DFT results

1. Rb₂LiAsF₆ (space group Fm-3m, #225), uniaxial [001] strain of -3.6%: PBEsol mean atomic volume 14.5 Å^3/atom
2. Ag₂Cu₃ (space group R-3m, #166): PET-OMat-S (machine-learned potential) mean atomic volume 14.4 Å^3/atom